First-principles data

PdAgTl2Cl6 (#225), Zn on the Tl site (Zn_Tl), substitution level 1/8 by PBEsol+DMFT → maximum long-time d-shell magnetic moment in the paramagnetic phase 0.286 Bohr magnetons, maximum equal-time d-shell moment 1.012 Bohr magnetons